DFT results

## Zn₂SnGeN₄ in Pc, neutral missing N atom (VN) (site 4 of 4), 32 atoms per supercell
r²SCAN results
remark: doubtful
M_tot per cell: 1 μB

## Pt₂SSe₃ in Pm, 2D sheet, 1L
PBE results
remark: doubtful
ionisation energy: 5.96 eV

## molybdenum, (110) surface plane, thickness t = 13.2 Å
MEAM (force field) results
γ_surf: 2.84 J/m^2
observed: Mo (Im-3m): mean surface energy 2.6 J/m²

## phenacite-type germanium nitride, neutral missing Ge atom (VGe), Ge-rich environment, 28 atoms per supercell
PET-OMat-S (machine-learned potential) results
formation energy E_f: 8.87 eV

## In₂GaP₂Sb in P3m1, Fe at the Ga position (FeGa), substitution level 1/4
PBEsol results
lattice constant a: 4.125 angstrom
unit-cell edge length c: 10.48 angstrom
⟨dNN⟩ (dopant site, 4-fold coordination): 2.338 angstrom
volume change per atom: -2.358 %

## indium gallium sulfide InGaS₃ in Cm, (010) surface plane, thickness t = 3.8 Å
PBE results
average nearest-neighbor distance: 2.298 angstrom
film thickness t from the outermost nuclear positions: 3.635 angstrom
closest atom–atom distance: 2.219 angstrom

## Ta₂Nb₂AsP₃ in C2, W at the Ta position (WTa) (site 2 of 2), substitution level 1/8
LDA results
lattice constant a: 4.706 angstrom
b-axis lattice constant: 11.28 angstrom
unit-cell edge length c: 4.706 angstrom
⟨dNN⟩ (dopant site, 6-fold coordination): 2.508 angstrom
volume change per atom: -0.558 %

## BeGeAs₂ in R3m, (112̄0) surface plane, thickness t = 3.9 Å
PBE results
calculated Eg (direct): 1.317 eV

## rock-salt magnesium selenide, (110) surface plane, thickness t = 9.7 Å
PBEsol results
γ_surf: 0.85 J/m^2

## magnesium cadmium zinc selenide MgCdZn₂Se₄ in Pm
PBE results
volume per atom: 25.9 A^3/atom

## Zr4Al2CN in P-3m1
WC results
near-Fermi-level density of states (DOS, window half-width ≈ 0.4 eV): 0.380 states/eV per atom

## indium(I) iodide in Cmcm, (001) surface plane, thickness t = 11.7 Å
PBEsol results
E_vac − E_CBM: 3.69 eV

## PdSe2 in Pa-3, (100) surface, 6.2 Å film
PET-OMat-S (machine-learned potential) results
γ_surf: 0.19 J/m^2

## Pt₃S₂Se₄ in P3m1, neutral missing S atom (VS) (site 1 of 2), 36 atoms per supercell
LDA results
near-Fermi-level density of states (DOS, window half-width ≈ 0.4 eV): 0.257 states/eV per atom

## barium bismuth antimonide Ba₄BiSb in I4mm
PET-MAD-S 1.6 (machine-learned potential) results
minimum optical phonon frequency ω_min at the Γ point (imaginary modes negative): 46.70 cm⁻¹

## Pb₆S₅Se in P3̄m1, (101̄0) surface plane, thickness t = 3.6 Å
HSE06 results
ionisation energy: 4.90 eV